DFT results

Q: What does r2SCAN-L give for trigonal ScAgS2 in P3m1, trigonal?
A: The energy of formation is -1.4 eV/atom.

Q: What does DFT-PBEsol give for tetragonal In5CuY in P4/mmm, tetragonal?
A: The energy of formation is -0.3 eV/atom.

Q: What does N12 give for tetragonal ZnHfZr in I4mm, tetragonal?
A: The energy of formation is -0.1 eV/atom.

Q: What does BEEF-vdW give for hexagonal AlNb4C2As in P-6m2, hexagonal?
A: The energy of formation is -0.6 eV/atom.

Q: What does DFT-r2SCAN give for rhombohedral Nb2TiB6 in R-3m, rhombohedral?
A: The energy of formation is -0.9 eV/atom.

Q: What does BLYP give for monoclinic ZnCu2Cd3O6 in C2, monoclinic (remark: doubtful)?
A: The energy of formation is -1.0 eV/atom.

Task: estimate the r2SCAN+rVV10 result for hexagonal W3MoTe8 in P-6m2, hexagonal.
Answer: energy of formation -0.1 eV/atom

Task: estimate the DFT-PBEsol result for tetragonal Ru3W5 in P-4m2, tetragonal.
Answer: energy of formation 0.1 eV/atom

Task: estimate the MACE-MPA-0 (machine-learned potential) result for trigonal Ti3VC2Ga2 in P3m1, trigonal.
Answer: energy of formation -0.7 eV/atom

Q: What does DFT-PBEsol give for tetragonal ZnAgAsS4 in I-4, tetragonal?
A: The energy of formation is -0.3 eV/atom.

Task: estimate the LAK result for tetragonal CuAg2PSe4 in I-4, tetragonal (remark: doubtful: it includes the strain energy of another functional's geometry).
Answer: energy of formation -0.2 eV/atom

Task: estimate the r2SCAN+rVV10 result for orthorhombic SnHfGe2O8 in Cmm2, orthorhombic (remark: doubtful: it includes the strain energy of another functional's geometry).
Answer: energy of formation -2.3 eV/atom

Task: estimate the DFT (LDA) result for triclinic Hf2S4Br3Cl in P1, triclinic.
Answer: energy of formation -1.6 eV/atom

Task: estimate the MACE-MPA-0+D3(BJ) (machine-learned potential) result for rhombohedral SnPb3O6 in R-3, rhombohedral.
Answer: energy of formation -1.4 eV/atom

Q: What does optB88-vdW give for rhombohedral AlAg2Sr in R-3m, rhombohedral?
A: The energy of formation is -0.3 eV/atom.

Q: What does DFT-HSE06 give for tetragonal Sn2ZnHgSb4 in I-4, tetragonal?
A: The energy of formation is -0.1 eV/atom.